We ran PBEsol+SOC on Sr replacing Y (Sr$_\text{Y}$) in YFeC (P4$_2$/mmc) (1 of 8 replaced) (remark: doubtful) and found that its net magnetic moment of the simulation cell (spin only) is 10.6 μB.
We ran DFT (r2SCAN) on the (110) surface of Hf5Fe4Cu (P4/mmm) (8.7 Å film) and found that its total magnetic moment per atom is 0.29 μ_B/atom.
When the (11$\bar{2}$0) face of RbNaPb$_2$As$_2$ (P3m1) (film thickness 8.5 Å) is calculated with HISS, the calculated band gap is 0.73 eV.
We ran DFT (r2SCAN) on ZnCuMo$_2$O$_8$ (P$\bar{1}$) and found that its total magnetic moment per atom is 0.08 μ_B/atom.
When the (11$\bar{2}$0) face of Y$_3$N$_2$ (R$\bar{3}$m) (film thickness 3.5 Å) is calculated with GAM, the work function Φ is 2.80 eV.
We ran vdW-DF-C09 on a neutral vacancy on the S sublattice (site 6 of 7) in ReMo3S7Te (Pm) (24-atom cell, from the pure elements) (remark: doubtful: it includes the strain energy of another functional's geometry) and found that its ΔE$_f$ is 3.66 eV.
When neutral interstitial H (H$_\text{i}$) in La$_2$NiPtO$_6$ (C2/m) (supercell of 30 atoms) is calculated with DFT (r2SCAN) (remark: not the ground state), the calculated occupied-unoccupied gap is 0.412 eV.
When I substituting for Se (next to 3 Cu and 3 Hf) in Cu2HfSe3 (P-1) (1 in 12) is calculated with hybrid DFT (HSE06) (remark: doubtful: it includes the strain energy of another functional's geometry), the substitution energy is 1.89 eV.
When the (010) face of NbFeP (Pnma) (film thickness 3.6 Å) is calculated with PBEsol+SOC, the surface energy per unit area is 2.92 J/m².
We ran TASK on the (11$\bar{2}$0) face of Al$_5$P$_2$As$_2$Sb (R3m) (film thickness 4.0 Å) and found that its valence band maximum below the vacuum level is 5.96 eV.
We ran r2SCAN+D3(BJ) on a sheet of NbTe$_5$ (Cmcm) (2-layer) and found that its average nearest-neighbour interatomic distance is 2.821 Å, its vertical height h between the lowest and highest atoms is 12.10 Å and its mean spacing of neighbouring layers is 7.214 Å.
We ran LDA+SOC on a sheet of NbSnSe$_4$ (C2/m) (2-layer) (remark: doubtful) and found that its work function Φ is 5.67 eV.
We ran DFT-PBEsol on the (010) face of Ta$_{11}$Nb (Cmmm) (film thickness 13.9 Å) and found that its work function Φ is 4.83 eV.
We ran GAM on Sn replacing Al (Sn$_\text{Al}$) (15-fold site) in Fe$_3$Al$_2$Si$_3$ (P$\bar{1}$) (1 of 8 replaced) and found that its net magnetic moment of the simulation cell (spin only) is 1.007 μB and its largest local spin magnetic moment μ$_{spin}$ is 0.408 μB.
When the (110) surface of YbPdBi (F-43m) (4.7 Å film) is calculated with v2-sregTM, the DOS within ~0.2 eV of E$_F$ is 0.922 states/eV per atom.
When the (110) surface of Ag2PbBr4 (C2/m) (12.7 Å film) is calculated with vdW-DF2 (remark: doubtful: it includes the strain energy of another functional's geometry), the surface energy per unit area is 0.29 J/m².
When Bi substituting for As (site 6 of 6) in Ga8PAs6Sb (Pm) (1 in 12) is calculated with SevenNet-0 (machine-learned potential), the substitution energy is 1.08 eV.
When the (100) face of Pd$_2$Ni (C2/m) (film thickness 9.8 Å) is calculated with DFT (LDA), the total magnetic moment per atom is 0.49 μ_B/atom.
We ran hybrid DFT (HSE06) on the (110) face of ThIrBi (F$\bar{4}$3m) (film thickness 9.6 Å) and found that its electron affinity (EA) is 3.23 eV.
When MgZn$_2$Al$_3$Sb$_3$Te$_3$ (Cm) is calculated with hybrid DFT (HSE06), the calculated band gap is 2.18 eV.
When Ge replacing Tl (Ge$_\text{Tl}$) in Li$_3$Tl (Fm$\bar{3}$m) (1 of 8 replaced) is calculated with DFT-PBEsol, the DOS within ~0.4 eV of E$_F$ is 0.372 states/eV per atom.
We ran PET-OMat-S (machine-learned potential) on a neutral Cr vacancy (V$_\text{Cr}$) in CrSi$_2$ (Fddd) (Si-rich limit, 36-atom supercell) and found that its ΔE$_f$ is 1.52 eV.
We ran DFT (r2SCAN) on neutral interstitial Ag (Ag$_\text{i}$) in gamma-brass Ag$_9$In$_4$ (Ag-rich limit, 52-atom supercell) (remark: doubtful) and found that its ΔE$_f$ is 1.35 eV.
When a neutral O vacancy (V$_\text{O}$) (3-fold site) in BaCaRu$_2$O$_8$ (R$\bar{3}$) (supercell of 36 atoms) is calculated with hybrid DFT (HSE06), the calculated largest eigenvalue gap in the neighborhood of the Fermi level is 2.294 eV, the calculated occupied-unoccupied gap is 2.294 eV, the net magnetic moment of the simulation cell (spin only) is 12 μB and the largest local spin magnetic moment μ$_{spin}$ is 1.024 μB.